First-principles data

| Formula | Space group | Case | Method | Remark | Result |
|---|---|---|---|---|---|
| zinc-blende GaP | F-43m | interstitial H, in its lowest form at each charge | r²SCAN | not checked against measurements | relaxation volume (charge -1, Fermi level at the valence band top) 2.3 Å³; relaxation volume (charge -1, Fermi level at the conduction band bottom) 5.4 Å³; slope of the formation energy with tensile biaxial strain in the (001) plane (charge -1, Fermi level at the valence band top) -15 meV/%; slope of the formation energy with tensile strain under uniaxial stress along [110] (charge -1, Fermi level at the valence band top, minimum over orientations) -15 meV/%; slope of the formation energy with tensile strain under uniaxial stress along [110] (charge -1, Fermi level at the valence band top, maximum over orientations) 0 meV/% |
| planar-constrained hexagonal h-GaN with 4.17% of the cations replaced by Zn and 4.17% by Ti | - | zero stress, one Ga₄₄Zn₂Ti₂N₄₈ special quasirandom structure (SQS) | HSE06 on r2SCAN+rVV10 geometries | not checked against measurements | energy relative to the wurtzite phase 437.9 meV per formula unit |
| gas-phase dissociation GaF3(thf)⁺ (in loosely held pieces) → GaF2(thf)⁺ + F | - | thf: tetrahydrofuran | ωB97M-V//ωB97X-D3(BJ) | not checked against measurements | dissociation energy at 0 K 2.01 eV |
| gas-phase reaction cyclo[C(CH2CH3)CH2CH2CH2CH] → cyclo[C(CH2CH3)CH2CH2CHCH] + H | - | - | a collision-limit estimate on r2SCAN-D4//PBE0-D3(BJ) with Lindemann falloff | not checked against measurements | log10 of an upper bound on the rate constant in s⁻¹ (300 °C, in 100 Pa of N2) -12.6 |
| gaseous AlH2(OEt)⁺ | - | doublet, cation of: ethoxodihydridoaluminium | ωB97X-D3(BJ) | - | Hirshfeld charge on the Al atom 0.74 e; Hirshfeld charge on each lone H on the central Al -0.09 e; Hirshfeld charge on the ethoxo ligand 0.43 e; Hirshfeld spin population on the Al atom 0.02; Hirshfeld spin population on each lone H on the central Al 0.03; Hirshfeld spin population on the ethoxo ligand 0.91 |
| antipolar orthorhombic (Pbca) Hf0.5Zr0.5O2 with Ge on 3.12% of the cation sites and uncompensated vacancies on 1.56% of the O sites | - | stress-free, one quasi-random Zr16Hf15GeO63 cell | LDA | not checked against measurements | shortest edge of the pseudocubic cell 4.963 Å; middle edge of the pseudocubic cell 5.031 Å; longest edge of the pseudocubic cell 5.200 Å |
| free-standing rhombohedral (R3) HfO₂(111) slab with 5 cation layers | - | indexed on a 5.1 × 5.1 × 5.1 Å cell, 1×2 cell, with 1 × (O²⁻ added on the positive face and O²⁻ taken off on the negative face) per 88 Å² cell, faces named by its polarization as cut | r2SCAN+rVV10 | not checked against measurements; the film left that phase as it relaxed, and what it became depends on the search | change from the bulk in the spacing between cation layers 1 and 2 (counted from the polarization's positive face) -1.1 %; change from the bulk in the spacing between cation layers 2 and 3 (counted from the polarization's positive face) -1.9 %; change from the bulk in the spacing between cation layers 3 and 4 (counted from the polarization's positive face) -1.5 %; change from the bulk in the spacing between cation layers 4 and 5 (counted from the polarization's positive face) -1.7 % |
| O monovacancy near the interface of Al₂O₃-capped, Ga-terminated GaAs(001) | - | 0.1 Å into the amorphous Al2O3 from interface 1, the upper cation-terminated (001) face of GaAs against Al2O3, total charge 0, reaction: the O vacancy + H2 → 2 H on its cations | r2SCAN+rVV10 | one path at one site in one model; not checked against measurements | forward barrier 0.29 eV; reverse barrier 1.36 eV; reaction energy (final less initial state) -1.07 eV |
| reaction Co(EtCp)* → Co(cyclo[C(CHCH3)CHCHCHCH])* + H* on Si-terminated CoSi2(111) | - | - | rev-vdW-DF2 | - | C-H distance in the transition state (breaking bond) 1.67 Å; magnitude of the transition state's imaginary frequency (rigid slab) 936 cm-1; net Bader charge on the adsorbate in the transition state -0.11 e; zero-point correction to the forward barrier -0.21 eV |
| dissociative ionization of gaseous FeCl(CO)₂ by electron impact to give FeCl(CO) + CO⁺ + 2 e⁻ | - | - | PBE0-D3(BJ)//ωB97X-D3(BJ) | not checked against measurements; a ground state's spin is unsure | thermochemical threshold energy at 0 K 14.82 eV |
| isolated slab of 5 cation layers cleaved from bulk α-Ga₂O₃ (corundum, R3̄c) along the (112̄0) plane | - | clean slab, indexed to a 5.0 × 5.0 × 13.4 Å bulk cell | r2SCAN+rVV10 | this method missed its lab check | change from the bulk in the spacing between cation layers 1 and 2 (counted from the surface, mean of both faces) 3.4 %; change from the bulk in the spacing between cation layers 2 and 3 (counted from the surface, mean of both faces) 0.4 % |
| TMS-functionalized α-cristobalite SiO₂(101) with 2.4 O-TMS and 2.4 OH per nm² | - | F atom (bonded to Si of the surface; one of 2 alike) of reacted ClF3 (split into CH3Cl (with CH3 from the slab, with no bond to the surface), CH3F (with CH3 from the slab, with no bond to the surface) and 2 × F (on Si)), θ = 0.61 nm⁻² | r2SCAN on r2SCAN+rVV10 geometries | one of several forms of this termination; other products may be lower | Bader charge of F (ground state) -0.86 e; Bader charge of F (with the core hole, counting its charge) -0.04 e; adsorbate's gain of Bader electrons with the core hole (which overstates the charge transfer) 0.19; range of the initial-state F 1s shifts over the like atoms (highest less lowest) 0.14 eV |
| La_Zr–V_O pair at the 180° (100) DW in polar o-phase ZrO₂ (Pca2_1) | - | with the tetragonal pattern reversed and the polar layers in register, charge +1, defect at (0, 0, 0) and (0.25, -0.25, 0.25) of the non-polar parent's cell, 3-fold O site, one defect per 51 Å² of wall | r2SCAN+rVV10 | not checked against measurements; uncorrected for its images' field, which can attract the wall | size of its energy difference between the two domains 0.004 eV |
| amorphous SiBCN with 8% H (modelled as Si28B24N54C8H10) | - | reaction B-C + H2 → B-H + H-C of one molecule with one B-C bond, at one 1.55 Å bond picked as typical, with the attacked B bonded to 2 N and 1 C, and the leaving C to 2 B and 2 Si at angles of 99°, 111° and 118° to the bond | r2SCAN+rVV10 | this method missed its lab check on reaction energies; the glass is a bond-switching model; this glass's gap and easiest reactions may be those of defects | free energy of reaction (each gas at 1 bar, 25 °C) 1.70 eV; free energy of reaction (each gas at 1 bar, 400 °C) 2.20 eV; free energy of reaction (each gas at 1 bar, 900 °C) 2.88 eV |
| V + Co system (two neutral atoms in free space) | - | lowest-lying state found, unrestricted orbitals | scalar-relativistic MP2 | less sure, as one determinant describes the pair poorly; unlike r2SCAN's | net number of unpaired spins (1.3 Å apart) 0.00; net number of unpaired spins (1.4 Å apart) 0.00 |
| Si(110) with a chemisorbed hydrogen overlayer | - | band of the Si-H stretch of SiH bonded to Ge and two Si (one mode per cell) at the reacting site after the step H* + H* → H2(g) (at two bonded surface atoms (Si-H and Ge-H)), cell area 1.3 nm² | GGA-PBEsol | the product may have lower forms | mean length of the stretching bonds 1.512 Å |
| SiH₄ adsorbate on W(110) | - | - | rev-vdW-DF2 | - | zero-point energy change on adsorption -0.02 eV; net Bader charge on the adsorbate -0.67 e; work function change on adsorption (one adsorbate per 1.14 nm²) -0.20 eV; highest harmonic wavenumber of the adsorbate 2165 cm-1 |
| amorphous phase of In-Ga-Zn-O with 5:1:3 cation stoichiometry | - | Zn atom (bonded to 5 O; to 4 O without the defect; 3.47 Å from the defect) at an O vacancy (charge 0; the missing O was bonded to 4 In; nearest metals In at 1.7 Å, In at 1.9 Å, In at 2.1 Å, In at 2.6 Å and Zn at 3.2 Å) | r²SCAN | such values missed their lab check; a learned potential made the glass; it may ionize in a larger cell | quadrupole coupling C_Q of ⁶⁷Zn 35.0 MHz; field-gradient asymmetry η 0.46 |
| N_Mo point defect in suspended monolayer MoSi₂N₄ | - | - | rev-vdW-DF2 | such values missed their lab check | transition level above valence band (+1/0) 0.01 eV; transition level below conduction band (+1/0) 1.76 eV; transition level relative to the vacuum level (+1/0) -5.57 eV; transition level above valence band (0/-1) 0.94 eV; transition level below conduction band (0/-1) 0.83 eV; transition level relative to the vacuum level (0/-1) -4.64 eV |
| adsorbed Co(CO)₃(NO) on Al/Co-terminated CoAl(110) | - | - | optB88-vdW//rev-vdW-DF2 | the same calculation in rev-vdW-DF2 missed its lab check on binding energies; some starts fell apart, so it may be short-lived | harmonic free energy of adsorption at 10 Pa (200 °C) -1.47 eV; harmonic free energy of adsorption at 10 Pa (300 °C) -1.18 eV; harmonic free energy of adsorption at 10 Pa (400 °C) -0.89 eV |
| CuAl₂ | I4/mcm | substitutional Ti impurity at the Cu site | RPBE + defect scattering theory | not checked against measurements | residual resistivity in the dilute limit (averaged over directions) 13.4 μΩ cm per at.% |
| zinc blende BP | F4̄3m | substitutional F impurity at the P site, q = +1, S = 1/2, F relaxed off-site, no electron-phonon scattering | HSE06 (partly with r2SCAN force constants) + T-matrix and Boltzmann transport | the same calculation in r2SCAN missed its lab check on dopants that give free carriers; leaves out scattering by the defect's spin or reorientation; from a small supercell, whose images affect the defect strongly | threshold defect concentration (lowering the lattice thermal conductivity at 300 K by 10%) 1.2e+18 cm⁻³; threshold defect concentration (lowering the lattice thermal conductivity at 300 K by 50%) 2.1e+19 cm⁻³ |
| MgO | - | substitutional Sr impurity at the Mg site, neutral point defects, number density 1·10²⁰ cm⁻³ | PBEsol (partly with r2SCAN force constants) + T-matrix and Boltzmann transport | the same calculation in r2SCAN missed its lab check | mean phonon-defect scattering rate from the force-constant change alone (2 THz) 0.27 ns⁻¹; mean phonon-defect scattering rate from the force-constant change alone (3 THz) 1.4 ns⁻¹; mean phonon-defect scattering rate from the force-constant change alone (4 THz) 4.9 ns⁻¹; mean phonon-defect scattering rate from the force-constant change alone (6 THz) 37 ns⁻¹; mean phonon-defect scattering rate from the force-constant change alone (8 THz) 110 ns⁻¹; mean phonon-defect scattering rate from the force-constant change alone (12 THz) 180 ns⁻¹ |
| loss of one Cl atom from adsorbed AlCl₂ to the Al/Rh-terminated RhAl(110) surface, leaving AlCl* and Cl* | - | - | rev-vdW-DF2 | - | Al-Cl distance in the transition state (breaking bond) 2.70 Å; magnitude of the transition state's imaginary frequency (rigid slab) 88 cm-1; net Bader charge on the adsorbate in the transition state 0.28 e; zero-point correction to the forward barrier -0.01 eV |